First-principles data

We ran r²SCAN with HSE06 band edges on Sr on K's site in scheelite-type KTcO4 (space group I41/a) (remark: further charges may be stable; Its formation energy is below zero at every Fermi level, so either the crystal takes up this defect in bulk, or a competing phase that would limit it isn't listed) and found that its FWHM at 300 K of the luminescence from hole capture by a centre of charge 0 is 0.64 eV.

We ran r²SCAN on a dilute V impurity in Tm6Cu16Al7 (space group Fm-3m) (remark: it replaces Cu; 4f moments left out) and found that its ΔH_sol at saturation is 0.70 eV, its volume change is 5.2 Å³ per solute atom and its solute magnetic moment is 2.1 μB.

When a random substitutional alloy of Ir0.75Pt0.25Ge (space group Pnma) is calculated with r²SCAN, the mixing energy per atom (ΔE_mix) is -33.2 meV per atom, the regular-solution coefficient of the mixing energy is -0.354 eV per shared site, the D_calc is 13.98 g cm⁻³ and the volume expansion relative to Vegard's rule is -0.4 %.

When interstitial Li in Rb4Mg3H10 (space group Cmce) is calculated with HSE06 (remark: further charges may be stable), the (+1/0) charge transition level above the VBM is 3.78 eV and the donor ionization energy (+1/0) is 0.68 eV.

When C on P's site in GeP2 (space group Pbam) (site 4h at 0.05 0.9 0.5) is calculated with r²SCAN+rVV10 with HSE06 band edges, the 0–0 transition energy for electron capture starting from charge state 0 is 0.91 eV, the lattice relaxation energy for electron capture by the 0 charge state is 0.28 eV, the mean phonon energy of the q → q − 1 electron-capture transition with q = 0 is 31 meV, the S (Huang–Rhys, lower bound) for e⁻ capture at q = 0 is 8.9, the classical barrier for nonradiative electron capture in the 0 charge state is 0.36 eV and the PL peak position for radiative electron capture by the 0 charge state is 0.63 eV.

We ran r²SCAN with HSE06 band edges on vanadium on the Sc site in scheelite-type scandium vanadate and found that its ZPL position for hole capture by a center of charge 0 is 2.15 eV, its relaxation energy for hole capture in charge state 0 is 0.55 eV, its mean energy of the phonons coupled to hole capture by a centre of charge 0 is 82 meV, its lower bound on the Huang–Rhys factor S for hole capture in charge state 0 is 6.7, its classical barrier for nonradiative hole capture in charge state 0 is 1.16 eV and its vertical emission energy for radiative hole capture by the 0 state is 1.60 eV.

We ran HSE06 on a pair made of Al-site Li and Al-site Be in w-aluminum nitride and found that its (−2/−3) charge transition level above the VBM is 2.81 eV and its (−2/−3) charge transition level below the CBM is 2.79 eV.

We ran r²SCAN+U on the (100) ZnNiP4O12 surface (space group C2/c) (outermost layer O (out of PO), subsurface half a plane of Ni, O, P (out of PO) and O) and found that its surface energy is 0.86 J m⁻².

When the (001) orthorhombic calcium titanate surface (outermost layer 2 O, subsurface O, from the bulk band edges) is calculated with HSE06, the CBM depth below vacuum is 3.29 eV.

When the (100) surface of half-Heusler MnIrSb (space group F-43m) (ending in Ir over MnSb and, on the other side, ending in MnSb over Ir) is calculated with r²SCAN, the average surface energy is 1.62 J m⁻² and the half the trace of the mean surface stress tensor (tensile positive) is 1.2 N/m.

When the (110) LaMgB3O7 surface (space group Cmme) (outermost layer half a plane of BO, subsurface O) is calculated with r²SCAN, the height of occupied surface states above the valence-band maximum (VBM) is 0.99 eV, the unoccupied surface-state position below the conduction band edge is 0.11 eV and the isotropic part of the surface stress tensor (positive for tension) is 0.3 N/m.

When the (100) surface of VRh (space group Cmmm) (ending in half a plane of Rh over V) is calculated with r²SCAN, the WF is 4.04 eV.